Q: What does r²SCAN on r²SCAN+rVV10 geometries give for a free-standing (011) film of 8 cation layers cut from non-polar orthorhombic (Pbcn) Hf0.5Zr0.5O2 (indexed on a 4.9 × 5.7 × 5.2 Å cell, Hf and Zr in alternate planes, with 3 H2O taken up on each face per 38 Å² cell) (remark: not checked against measurements; sensitive to the arrangement of H)?
A: The magnitude of the vacuum potential step across the slab is 0.25 eV.

Task: estimate the r²SCAN+rVV10 result for polar orthorhombic (Pca21) ZrO2 with Sc on 12.5% of the cation sites and compensating vacancies on 3.12% of the O sites ((001) film at +2% biaxial strain, one quasi-random Zr28Sc4O62 cell) (remark: not checked against measurements; the polar phase is strongly distorted).
Answer: mean strain-clamped static permittivity, electronic plus ionic 30.1, out-of-plane static relative permittivity of the film, strain-clamped 37.8, average high-frequency dielectric constant ε$_{∞}$ 4.93, static dielectric constant along the long a axis at fixed strain 22.0, clamped static relative permittivity along b 30.5 and polar-axis (c) static dielectric constant, strain-clamped 37.8

Task: estimate the DFT-r2SCAN result for a primary Si recoil in SiO$_{2}$ (low-quartz structure, supercell of 180 atoms at 0 K, struck atom bound to 4 O and launched with 35.7 eV along [0.27 -1 0.73 -0.64], 49° from the vector to a bonded atom, O at forward distance 3.3 Å and lateral offset 1.2 Å, one simulation) (remark: not checked against measurements).
Answer: stored energy of the relaxed damage 5.18 eV

Task: estimate the DFT-HSE06 result for an O vacancy decorated with 2 F near the interface of amorphous SiO$_{2}$ on amorphous InGaZnO$_{4}$ (model no. 2) (5.7 Å into the a-SiO$_{2}$ from interface 2) (remark: one site in one model; a lower state of another sort isn't counted; not checked against measurements).
Answer: binding energy of 2 F atoms relative to separate interstitials 5.4 Å into amorphous SiO$_{2}$ (positive if bound), Fermi level at the amorphous InGaZnO$_{4}$ valence-band edge 3.86 eV and binding energy (positive if bound) relative to 2 separate atoms of interstitial F 5.4 Å into the amorphous SiO$_{2}$, Fermi level at mid-gap of amorphous InGaZnO$_{4}$ 6.48 eV

Task: estimate the r²SCAN+rVV10 result for the band of the bend of OH bonded to Al (2 modes per cell) at the reacting site after the step O-H* + HfCl4 → O-HfCl3* + HCl on AlN(10-10), with one OH on each top Al and one H on each top N (0.9 nm² cell) (remark: not checked against measurements; the product may have lower forms).
Answer: out-of-plane IR intensity per cell 26 km/mol

Task: estimate the DFT-r2SCAN result for an O atom (bonded to 2 In and 1 Ga; 2.86 Å from the defect) at an O vacancy (charge 0; the missing O was bonded to 3 In; nearest metals In at 1.8 Å, In at 2.0 Å, In at 2.5 Å, Zn at 3.4 Å and Ga at 3.5 Å) in amorphous In-Ga-Zn oxide (In:Ga:Zn = 2:3:1) (remark: not checked against measurements; a learned potential made the glass; with the core hole its sign may differ).
Answer: ΔE$_{B}$(O 1s, initial state) with respect to the pristine-film O average -0.01 eV and defect-induced initial-state shift in the O 1s binding energy of the same atom 0.15 eV

Q: What does PW6B95-D3(BJ)//ωB97X-D3(BJ) give for the reactant complex of the gas-phase protolysis Zn(C2H5)(NH2) + NH3 → Zn(NH2)2 + C2H6 (singlet) (remark: not checked against measurements)?
A: The relative enthalpy ΔH at 298 K (isolated reactants taken as zero) is -38.8 kJ mol⁻¹.

Q: What does r²SCAN+rVV10 give for the reaction Al-O + H2 → Al-H + H-O of one molecule with one Al-O bond in LaAlO$_{3}$ in the amorphous state (FS, typical bond of 1.81 Å, Al bonded to 5 O, leaving O to 2 Al and 1 La at 114° and 125° to it) (remark: a learned potential made the glass; other bonds change too; the attacked bond doesn't fully break)?
A: The Al(attacked)–O(leaving) distance is 1.91 Å, the distance of the molecule's attacking hydrogen atom from the attacked aluminum atom is 1.80 Å, the distance d(H–H) between the molecule's attacking atom and the atom being transferred is 2.50 Å and the d(O_leaving–H_transferred) is 1.06 Å.

Task: estimate the RPBE on r²SCAN+rVV10 geometries result for a shorted capacitor of polar (Pca21) Hf0.5Zr0.5O2 (001) between Ta-ended TaN(111) electrodes (8 cation planes thick, ordered alloy, rock-salt TaN strained to fit the film, abrupt single-domain model, polarization counted from cubic fluorite, with 1/2 O removed and 1/2 F added for each outermost cation at its top interface, polarized toward the top interface) (remark: not checked against measurements; an electrode reconstructed; an electrode reconstructed in the reference capacitor; includes any change in the interface's reconstruction).
Answer: energy change from the stoichiometric interface (relative to O2 and F2 at 0 K, uncorrected) 0.22 eV per O replaced

Task: estimate the DFT-r2SCAN result for an O atom (bonded to 1 In, 2 Ga and 1 Zn; 3.79 Å from the defect) at interstitial H (charge -1; as a hydroxyl; nearest metals Ga at 2.2 Å, Zn at 2.4 Å, Zn at 2.5 Å, Ga at 2.5 Å and Zn at 2.6 Å) in a-InGaZnO (In:Ga:Zn = 1:2:1) (remark: such values missed their lab check; a learned potential made the glass; metals trap two of the electrons, and in HSE06 such forms are almost never as stable as charge +1; includes a lasting rearrangement of the glass).
Answer: ¹⁷O quadrupole coupling constant (C_Q) 2.96 MHz and quadrupolar asymmetry parameter η$_{Q}$ 0.53

Task: estimate the DD-PBE0 on HSE06 geometries result for the Li–vacancy complex (Li$_{Zn}$–V$_{O}$) in wurtzite ZnO (charge 0, spin 1/2, about Cs symmetry, nucleus: O with 4 Zn at 1.94 to 2.00 Å, 3.22 Å from the atom with the most spin, mean of 2 alike) (remark: this charge is never the stable one).
Answer: Fermi contact hyperfine coupling a$_{iso}$ of ¹⁷O -24.7 MHz, anisotropic part b of the ¹⁷O hyperfine interaction (A∥ = a$_{iso}$ + 2b) -5.07 MHz, C$_{Q}$(¹⁷O) -0.79 MHz and net spin within the atom's Voronoi cell 0.033 electrons

Task: estimate the transition-state theory on PBEsol result for a single Ru adatom on one layer of pseudomorphic Ru on Pt(111) (remark: not checked against measurements; the added element's arrangement is assumed).
Answer: rate constant k$_{hop}$(25 °C) per path, easiest direction 51 s⁻¹, rate constant k$_{hop}$(100 °C) per path, easiest direction 7600 s⁻¹, rate constant k$_{hop}$(250 °C) per path, easiest direction 2.3e+06 s⁻¹ and rate constant k$_{hop}$(400 °C) per path, easiest direction 5.4e+07 s⁻¹

Q: What does LAK on r²SCAN geometries give for an H atom (neighbours Ga at 1.78 Å (which has 4 O), Ga at 1.78 Å (4 O); nearest O at 2.57 and 2.58 Å) at an O vacancy holding one H (charge +1; as H on metal; the missing O was bonded to 3 Ga; nearest metals Ga at 1.8 Å, Ga at 2.2 Å, Ga at 2.3 Å, Ga at 3.1 Å and Ga at 3.6 Å) in Ga$_{2}$O$_{3}$ in the amorphous state (remark: such values missed their lab check, which had only other elements; a learned potential made the glass)?
A: The ²H C_Q is 0.068 MHz and the quadrupolar asymmetry parameter η$_{Q}$ is 0.18.

Task: estimate the ωB97M-V//r²SCAN+rVV10 result for the reaction Y* + 3 F* + 2 HCOOH(g) → Y vacancy + YF(HCOO)2(g) + 2 HF(g) at a top Y atom (originally bonded to 3 O and 3 F) on fluorinated bixbyite Y2O3(111), with 3.1 F per nm² (1.94 nm² cell) (remark: r2SCAN+rVV10 missed its lab check on which materials etch).
Answer: overall reaction energy per atom removed 8.38 eV

Task: estimate the optB88-vdW//rev-vdW-DF2 result for MoCl$_{5}$(ads) on CO-precovered Mo(321) with a CO areal density of 7.2 × 10^14 cm⁻² (supercell area of 1.11 nm²) (remark: the same calculation in rev-vdW-DF2 missed its lab check on clean surfaces; the layer rearranges into a higher form than its reference, and a lower one may exist; it may split as it lands; an adsorbed state may be short-lived).
Answer: adsorption energy penalty vs. the clean surface (positive = weaker binding) 2.46 eV

Q: What does LAK on r²SCAN geometries give for an O atom (bonded to 3 In and 1 Ga; 3.49 Å from the defect) at an O vacancy holding one H (charge +1; as H on metal; the missing O was bonded to 1 In and 2 Ga; nearest metals Ga at 1.8 Å, Ga at 2.0 Å, In at 2.6 Å, In at 3.3 Å and In at 3.3 Å) in amorphous oxide of In and Ga in the atomic ratio 2:1 (remark: such values missed their lab check; a learned potential made the glass)?
A: The ¹⁷O quadrupole coupling constant (C_Q) is -3.47 MHz.

Task: estimate the r²SCAN on HSE06 geometries result for the Cl–Ti complex (Cl$_{C}$–Ti$_{Si}$) in 4H-SiC (P6$_{3}$mc) (4H polytype, charge +1, spin 1, on the quasi-cubic site of C and the quasi-cubic site of Si, about Cs symmetry, nucleus: C with 4 Si at 1.86 to 1.89 Å, 6.72 Å from the atom with the most spin, mean of 2 alike) (remark: the ground state is unsure; in a test radical the isotropic part was over 25% off the all-electron value).
Answer: carbon-13 contact hyperfine coupling 18.2 MHz and b(¹³C) (where A∥ = a + 2b) 0.64 MHz

Q: What does B3LYP-D4/C-PCM give for the fourth transition state in the aqueous cleavage of the Ge-O bond of GeF3-OSiH3 (a cluster model of SiGe's oxide) by acid hydrolysis with H3O⁺ (3 further explicit waters, etchant at 1 mol/L, associative path; at this point: H transfer)?
A: The Ge–O distance to the leaving group is 1.961 Å and the imaginary frequency magnitude is 394 cm^-1.

Q: What does RPBE give for silicon dangling bond with two Si neighbors and one O neighbor, near the interface between Si(001) and HfO$_{2}$ (0.4 Å into the Si from interface 1, the upper (001) face of Si against HfO2, total charge 0, reaction: Si• + NH3 → Si-NH2 + H) (remark: one path at one site in one model; the bonds that change differ from those named; the released atom ends up bonded, not free; the products have a lower arrangement; not checked against measurements)?
A: The activation energy of the reverse reaction is 0.35 eV.

Q: What does DFT-r2SCAN give for N on O's site with added H near the interface of amorphous Al2O3 on amorphous InGaZn4O7 (2.2 Å into the amorphous InGaZn4O7 from interface 1) (remark: one site in one model; shallow levels aren't counted; the passivant doesn't stay bonded at the defect; includes a wider rearrangement of the stack; a more oxidized form may be more stable; its depth differs with its charge)?
A: The equilibrium trap charge state with E$_{F}$ at E$_{v}$ of a-InGaZn$_{4}$O$_{7}$ is 6 e and the most stable charge state when E$_{F}$ lies at the CBM of a-InGaZn$_{4}$O$_{7}$ is 0.00 e.

Task: estimate the optB88-vdW//rev-vdW-DF2 result for the reaction SiHCl3* → SiCl3* + H* on Ni/Si-terminated NiSi(111) precovered with 1.3 iPr-amd per nm² (1.54 nm² cell, iPr-amd: N,N'-diisopropylacetamidinate) (remark: the same calculation in rev-vdW-DF2 missed its lab check on clean surfaces' barriers; the layer rearranges into a higher form than its reference, and a lower one may exist; the clean surface's cell may differ in width).
Answer: coverage-induced shift of the transition-state energy from its clean-surface value, both relative to the gas phase 0.08 eV

Q: What does LAK on r²SCAN geometries give for heavily doped GaSb (F-43m) with 3.12% substitution of Sb by O ([O] = 5.5×10²⁰ cm⁻³) (neutral dopant array, unrelaxed cell (undoped r2SCAN+rVV10 lattice), site symmetry 3m, SOC off) (remark: not checked against measurements)?
A: The computed bandgap of the undoped material is 0.762 eV.

Task: estimate the r²SCAN+rVV10 result for wurtzite-structure ZnO containing 8.33 at.% lithium and 8.33 at.% yttrium relative to total cations (no applied stress, one SQS realization with cell contents Zn$_{40}$Li$_{4}$Y$_{4}$O$_{48}$).
Answer: cell volume divided by the number of cation sites 23.97 Å^3, lattice parameter ratio c/a 1.567 and average internal structural parameter u 0.3903

Q: What does r²SCAN-D4/SMD//B3LYP-D4 give for the aqueous cleavage of the Sn-O bond of Sn(CH3)(OH)2-OSn(OH)2CH3 (a cluster model of a tin-oxo resist) by HF2⁻ with NH4⁺ (1 M pre-complexed etchant, +3 explicit H2O, new metal-ligand bond forms first) (remark: this method missed its lab check; the change with temperature is unreliable; the metal has fewer neighbors than in many solids, so may react far more easily than its film; the metal may hold too few waters; ωB97M-V's barriers on metals are below measured ones; forms with a further bridge, which can be much lower, were left out)?
A: The log10 of the per-bond transition state theory rate in s⁻¹ at 80 °C with 1 M preformed etchant complex is 7.5.